Simulation summary

GeSiN2O [Cm] (-0.5% biaxial strain in the (001) plane) was studied in DFT (PBE), where its frequency of the lowest Γ-point optical mode (negative values denote imaginary frequencies) equals 207.3 cm-1.
Within DFT (PBE), L12 CuNi3 (at 8 GPa) is found to have a frequency of the lowest Γ-point optical mode (negative values denote imaginary frequencies) of 234.9 cm-1.